In3GaS4 (P2/m), As substituting for S (site 1 of 4), 1 in 16 by vdW-DF-C09 (remark: doubtful: it includes the strain energy of another functional's geometry) → substitution energy 1.82 eV
orthorhombic potassium metaniobate, Rb replacing K, substituted fraction x = 1/6 by r2SCAN-L (remark: doubtful: it includes the strain energy of another functional's geometry) → substitution energy 0.35 eV
Cr2WMoC4 (Pmm2), Mn substituting for Cr (site 2 of 2), 1 in 8 by SevenNet-l3i5 (machine-learned potential) → substitution energy 0.32 eV
TiCu2Al (Fm-3m), Al-site Li (Li_Al), sublattice concentration 1/8 by PBEsol → substitution energy 1.05 eV
Y6In2C (Fm-3m), C-site Si (Si_C), sublattice concentration 1/4 by SevenNet-l3i5 (machine-learned potential) → substitution energy 1.77 eV
TiSe2 (C2/m), Ti-site In (In_Ti), sublattice concentration 1/12 by optPBE-vdW (remark: doubtful: it includes the strain energy of another functional's geometry) → substitution energy 3.02 eV
Sr2Rh3Sn (R-3m), Sn-site Pb (Pb_Sn), sublattice concentration 1/4 by PET-OMat-S (machine-learned potential) → substitution energy 0.86 eV
SnSb4Te7 (P-3m1), Sb-site Ge (Ge_Sb) (site 1 of 2), sublattice concentration 1/12 by rMS-RPBEl (remark: doubtful: it includes the strain energy of another functional's geometry) → substitution energy 0.22 eV
Sn3PtS3Se5 (P3m1), Pt-site Zr (Zr_Pt), sublattice concentration 1/4 by r2SCAN+rVV10 → substitution energy -2.96 eV
In4GaAl3P8 (Cm), Al-site Tl (Tl_Al) (site 2 of 2), sublattice concentration 1/6 by r²SCAN → substitution energy 1.88 eV
In2Si2O7 (C2/m), In-site Ag (Ag_In), sublattice concentration 1/6 by PBEsol → substitution energy 5.46 eV
MgScCo4B4 (P4/mmm), Mg-site Ag (Ag_Mg), sublattice concentration 1/4 by PET-MAD-S 1.6 (machine-learned potential) → substitution energy 1.85 eV
InCuGa2O4 (P-1), N substituting for O (site 2 of 4), 1 in 16 by r2SCAN+rVV10 (remark: doubtful: it includes the strain energy of another functional's geometry) → substitution energy 3.57 eV
PtPd2Ni5Ge8 (Pm), Ru substituting for Pd (next to 6 Ge, 2 Ni and 2 Pt), 1 in 4 by WC (remark: doubtful: it includes the strain energy of another functional's geometry) → substitution energy 0.45 eV
CaCu8Zn4 (C2/m), Zn-site Hg (Hg_Zn), sublattice concentration 1/8 by r²SCAN → substitution energy 0.86 eV
MgCr2Te4 (I41/amd), Ti substituting for Cr, 1 in 8 by HSE06 (remark: doubtful: it includes the strain energy of another functional's geometry) → substitution energy -0.85 eV
orthorhombic GdAlO3, Al-site Cd (Cd_Al), sublattice concentration 1/8 by PET-OMat-S+D3(BJ) (machine-learned potential) → substitution energy 7.35 eV
Y5PtSe4 (Fmmm), Se-site S (S_Se) (site 1 of 2), sublattice concentration 1/12 by PBEsol → substitution energy -0.47 eV
tetragonal YC2 (I4/mmm), Na substituting for Y, 1 in 8 by PBEsol → substitution energy 3.09 eV
SrMgAl4 (P-3m1), Mg-site Ag (Ag_Mg), sublattice concentration 1/9 by r²SCAN → substitution energy 0.56 eV
Ta2O5 (Cmmm), Ta-site Ce (Ce_Ta), sublattice concentration 1/12 by HSE06 (remark: doubtful: it includes the strain energy of another functional's geometry) → substitution energy 2.38 eV
Sr3In11 (C2/m), Tl substituting for In (10-fold site), 1 in 22 by r²SCAN → substitution energy 0.18 eV
In4Al2NP5 (Pm), Al-site Ge (Ge_Al) (site 2 of 2), sublattice concentration 1/4 by r2SCAN+rVV10 → substitution energy 1.81 eV
TiTaAlC (P-6m2), S substituting for C, 1 in 8 by PET-OMAD-S (machine-learned potential) → substitution energy 0.80 eV